Calculated properties

Q: What does r2SCAN meta-GGA give for Y4UAs5 in I4/m?
A: The magnitude of the spin contribution to the uranium magnetic moment in the presence of SOC is 2.02 μB and the total spin mag. moment incl. SO coupling is 2.34 μB per formula unit.

Task: estimate the r2SCAN meta-GGA result for V4Co2Ir3 in C2/m.
Answer: magnitude of the spin contribution to the cobalt magnetic moment in the presence of SOC 1.18 μB

Q: What does r2SCAN+U give for Ca2TaMoO6 in P21/m?
A: The magnitude of the spin contribution to the molybdenum magnetic moment in the presence of SOC is 1.61 μB.

Q: What does r2SCAN+rVV10 give for UHfS4 in Imma?
A: The magnitude of the spin contribution to the uranium magnetic moment in the presence of SOC is 1.75 μB and the total spin mag. moment incl. SO coupling is 1.90 μB per formula unit.

Task: estimate the r2SCAN meta-GGA result for Rb3KHg2F9 in P-3m1.
Answer: magnitude of the spin contribution to the mercury magnetic moment in the presence of SOC 0.17 μB and total spin mag. moment incl. SO coupling 0.97 μB per formula unit

Task: estimate the r2SCAN meta-GGA result for RuPt7 in Fm-3m.
Answer: magnitude of the spin contribution to the ruthenium magnetic moment in the presence of SOC 1.68 μB

Q: What does r2SCAN+U give for Gd3UO7 in P-1?
A: The magnitude of the spin contribution to the gadolinium magnetic moment in the presence of SOC is 6.82 μB, the magnitude of the spin contribution to the uranium magnetic moment in the presence of SOC is 0.79 μB and the total spin mag. moment incl. SO coupling is 7.90 μB per formula unit.

Task: estimate the r2SCAN+U result for Pb3CuGe5O14 in C2/c.
Answer: magnitude of the spin contribution to the copper magnetic moment in the presence of SOC 0.71 μB and total spin mag. moment incl. SO coupling 1.00 μB per formula unit

Q: What does r2SCAN meta-GGA give for BaPtCm2O5 in P4/mbm?
A: The abs(m_s) on Cm (SOC) is 6.13 μB.

Q: What does r2SCAN meta-GGA give for LuNpPO in Pmc21?
A: The magnitude of the spin contribution to the neptunium magnetic moment in the presence of SOC is 3.18 μB.

Q: What does r2SCAN meta-GGA give for C14 Laves phase UNi2?
A: The magnitude of the spin contribution to the uranium magnetic moment in the presence of SOC is 1.34 μB.

Q: What does r2SCAN+U give for RbAcMo2O7 in P4/mmm?
A: The magnitude of the spin contribution to the molybdenum magnetic moment in the presence of SOC is 0.40 μB.

Task: estimate the r2SCAN+rVV10 result for Cs2Ce2PaS6 in C2/m.
Answer: magnitude of the spin contribution to the cerium magnetic moment in the presence of SOC 0.99 μB, magnitude of the spin contribution to the protactinium magnetic moment in the presence of SOC 0.80 μB and total spin mag. moment incl. SO coupling 2.91 μB per formula unit

Q: What does r2SCAN meta-GGA give for NaTlPuF6 in P-31c?
A: The magnitude of the spin contribution to the plutonium magnetic moment in the presence of SOC is 3.36 μB and the total spin mag. moment incl. SO coupling is 3.86 μB per formula unit.

Task: estimate the r2SCAN meta-GGA result for hexagonal Laves phase HfFe2.
Answer: magnitude of the spin contribution to the hafnium magnetic moment in the presence of SOC 0.58 μB, magnitude of the spin contribution to the iron magnetic moment in the presence of SOC 2.49 μB and total spin mag. moment incl. SO coupling 3.67 μB per formula unit

Q: What does r2SCAN meta-GGA give for PaCo2SiC in Cmcm?
A: The magnitude of the spin contribution to the cobalt magnetic moment in the presence of SOC is 0.70 μB.